First-principles data

ωB97M-V/SMD//B3LYP-D4 run on TS-1 of the aqueous Sn–N bond cleavage of Sn(OH)3–NHSn(OH)3 (cluster representing an oxidised SnN_x surface) by H3PO4, 3 further explicit waters, etchant at 1 mol/L, a path on which the metal first binds the new group; at this point: Sn-O forms and H transfer finished: Sn-N Wiberg bond order (bond to the leaving group) = 0.57, intrinsic atomic orbital charge on the central Sn = 1.95 e, intrinsic atomic orbital charge on the leaving N = -0.95 e, Sn-O Wiberg bond order (forming bond) = 0.08